Calculated properties

crystal & case & functional & remark & result \\
\hline
gas-phase dissociative electron attachment e⁻ + SnMe(CF3) → Sn(CF3) + CH3⁻ & - & PBE0-D3(BJ)//ωB97X-D3(BJ) & not checked against measurements & thermochemical threshold at 0 K 2.44 eV \\
buckled-dimer Si0.5Ge0.5(100)p(2×2) surface without adsorbates & N atom (in C2H6N; bonded to 2 C, and to Si of the surface) of reacted SiMe2(NMe2)2 (split into C4H12NSi (on Ge and Si) and C2H6N (on Si)), coverage 0.82 × 10¹⁴ cm⁻² & r2SCAN on r2SCAN+rVV10 geometries & one random arrangement of the alloy; other products may be lower & atoms-in-molecules (AIM) charge on N in the ground state -1.54 e; QTAIM charge of N in the presence of the core hole, including the hole's charge -1.35 e; Bader electron gain ΔN of the adsorbate in response to core ionization (overestimates the transferred charge) 0.19 \\